Calculated properties

Within r2SCAN, Sr<sub>2</sub>Fe<sub>2</sub>OSe<sub>2</sub>F<sub>2</sub> (I4/mmm, no. 139) is found to have an antiferromagnetic ordering temperature of 111 K, a molecular-field ordering temperature of 297 K, a Curie-Weiss temperature θ<sub>CW</sub> of -114 K, an energy span of the magnon dispersion of 52 meV and a maximum spin wave speed c<sub>max</sub> of 15 km/s.
Within r2SCAN, ScNiPb (P-62m, no. 189) is found to have a plasma frequency ω<sub>p</sub> of 2.95 eV, an rms electron group velocity at E<sub>F</sub> of 4.73 ×10⁵ m/s, a product of electrical resistivity ρ and carrier mean free path λ of 27.8 ×10⁻¹⁶ Ω m², a minimum plasma energy ħω_p of 1.09 eV, a largest principal plasma frequency of 4.88 eV and a product of bulk resistivity and mean free path (ρ<sub>0λ</sub>) along the optimal axis of 10.6 ×10⁻¹⁶ Ω m².
Rh<sub>2</sub>InAs (P2<sub>1</sub>/c, no. 14) was studied in r2SCAN, where its electron occupation of the 4d subshell per rhodium atom equals 8.3, its occupied Rh 4d band centre relative to E<sub>F</sub> equals -2.57 eV, its electron occupation of the 5s subshell per indium atom equals 1.2, its occupied In 5s band centre relative to E<sub>F</sub> equals -5.66 eV, its electron occupation of the 5p subshell per indium atom equals 1.9 and its occupied In 5p band centre relative to E<sub>F</sub> equals -3.20 eV.
Within r2SCAN, Ca2La2MgTi3O12 (P21/c) is found to have an n-type DOS effective mass of 2.3 m_0, a conduction-band effective DOS at 300 K of 8.9e+19 cm^-3, an energy of the next conduction band above the lowest one of 0.02 eV, an effective mass of a hole (m*<sub>h</sub>) of 2.8 m_0, a hole density-of-states effective mass of 6.5 m_0 and an effective density of states for holes at T = 300 K of 4.1e+20 cm^-3.
Within r²SCAN+U shifted to the HSE06 gap, CaNiP4O12 (No. 15) is found to have a n(0) of 1.60, a high-frequency dielectric constant of 2.56, a refractive index at a wavelength of 589 nm of 1.61, a birefringence in the long-wavelength limit of 0.019, a refractive-index anisotropy at 589 nm of 0.020 and an Abbe number of 76.
Within r²SCAN+rVV10, C<sub>9</sub>H<sub>4</sub>BrN<sub>3</sub>S<sub>2</sub> (P2<sub>1</sub>/c, no. 14) is found to have a ⟨V<sub>Bader</sub>⟩(C) of 9.9 Å3, a ⟨V<sub>Bader</sub>⟩(H) of 6.3 Å3, a ⟨V<sub>Bader</sub>⟩(N) of 15.4 Å3, a ⟨V<sub>Bader</sub>⟩(S) of 22.4 Å3 and a ⟨V<sub>Bader</sub>⟩(Br) of 35.2 Å3.
Within r2SCAN, CoIrZnAl (F-43m, no. 216) is found to have a Re ε<sub>r</sub> at 633 nm wavelength of -7.9 and an imaginary permittivity ε″ at 633 nm of 24.
Within r2SCAN, Cu4SnS4 (Pnma) is found to have a nearest-neighbour bond length d(Cu–S) of 2.25 Å and a nearest-neighbour bond length d(Sn–S) of 2.46 Å.
Sc<sub>2</sub>TiRh<sub>3</sub> (P4/mmm, no. 123) was studied in r2SCAN, where its R(450 nm) equals 41 %, its R(550 nm) equals 39 %, its R(633 nm) equals 49 % and its R(650 nm) equals 51 %.
Within r²SCAN+rVV10, tetragonal calcium dichloride is found to have an abs(C<sub>Q</sub>) for Cl of 8.86 MHz and a highest nuclear quadrupole resonance frequency of chlorine of 4.55 MHz.
Mn<sub>4</sub>(PO<sub>4</sub>)<sub>3</sub> (Cc, no. 9) was studied in r²SCAN+U, where its onset of opposite-spin states below the top of the valence band equals 1.14 eV and its energy separation between the spin-up and spin-down conduction band minima equals 2.61 eV.
Within r2SCAN, Zr<sub>2</sub>TiNiPd<sub>3</sub>As<sub>4</sub> (Pm, no. 6) is found to have an atomic volume of 17.3 Å^3/atom.